PBEsol ΔSCF on r²SCAN+rVV10 geometries run on fluorinated wurtzite ZnO(10-10), with 11.9 F per nm², surface F atom (bonded to 3 Zn; 3.0 Å below the adsorbate-free surface's top heavy atom; one of 2 alike) beside reacted HCl (split into Cl (on Zn) and H (on O)), coverage 0.75 per nm² (remark: its lab check passed, but had no case like this; the surface is metastable, as it has a lower form; other products may be lower) finished: F 1s BE (vs. E_vac of the adsorbate-free surface, one-point calibration to experiment) = 691.02 eV
r²SCAN ΔSCF on r²SCAN+rVV10 geometries run on hydroxylated monoclinic HfO₂(-111) slab carrying 2.3 terminal OH groups, 2.3 bridging OH groups and 2.3 H₂O molecules per square nanometer of surface, F atom (bonded to Hf of the surface; accepting 2 H bonds from O) of reacted HF (split into F (on Hf) and H (on O)), coverage 0.76 per nm² (remark: its lab check passed, but had no case like this; other products may be lower) finished: F 1s BE (vs. E_vac of the adsorbate-free surface, one-point calibration to experiment) = 689.45 eV
HSE06 ΔSCF run on amorphous HfO2 on amorphous InGa3Zn2O8, added F atom (bonded to 1 Hf at 1.99 Å; 1.1 Å into the amorphous InGa3Zn2O8 from the interface) at an O vacancy with added F (charge +1; 1.1 Å into the amorphous InGa3Zn2O8 from the interface) in a stack (remark: atoms' shifts narrowly missed their lab check; one small model of the interface; includes a wider rearrangement of the stack) finished: F 1s core-level binding energy referenced to the a-InGa₃Zn₂O₈ VBM (calibrated against one experimental line) = 681.51 eV
HSE06 ΔSCF run on Al2O3 on As-terminated In0.5Ga0.5As(001), added F atom (bonded to 2 Al at 1.78 to 2.00 Å with an angle of 110°; 1.4 Å into the amorphous Al2O3 from the interface) at a regular As-As bond with added F (charge -1; 0.2 Å into the In0.5Ga0.5As from the interface) in a stack (remark: atoms' shifts narrowly missed their lab check; one small model of the interface; the alloy is an ordered stand-in; the passivant doesn't stay bonded at the defect) finished: F 1s line position on the binding-energy scale (In₀.₅Ga₀.₅As VBM at zero, calibrated to one measured line) = 685.44 eV
HSE06 ΔSCF on r²SCAN+rVV10 geometries run on Cl-terminated Si(111) (one Cl per top-layer Si atom), F atom (bonded to Si of the surface; F-surface Si 1.60 Å) of reacted F2 (split into 2 × F (on Si)), coverage 0.87 per nm² (remark: other products may be lower) finished: F 1s BE (vs. E_vac of the adsorbate-free surface, one-point calibration to experiment) = 690.38 eV
HSE06 ΔSCF on r²SCAN+rVV10 geometries run on clean GaN(10-10) surface, F atom (bonded to Si; one of 2 alike) of intact adsorbed SiF4, coverage 1.01 per nm² (remark: its lab check passed, but had no case like this; partly dissociated, with a bond stretched by over 18%) finished: F 1s BE (vs. E_vac of the adsorbate-free surface, one-point calibration to experiment) = 691.42 eV
r²SCAN ΔSCF on r²SCAN+rVV10 geometries run on bare (0001) β-Si₃N₄, F atom (in CF2; bonded to C; one of 2 alike) of reacted CF4 (split into CF2 (on N) and 2 × F (on Si)), coverage 0.67 per nm² (remark: its lab check passed, but had no case like this; the surface is metastable, as it has a lower form; other products may be lower) finished: F 1s BE (vs. E_vac of the adsorbate-free surface, one-point calibration to experiment) = 693.62 eV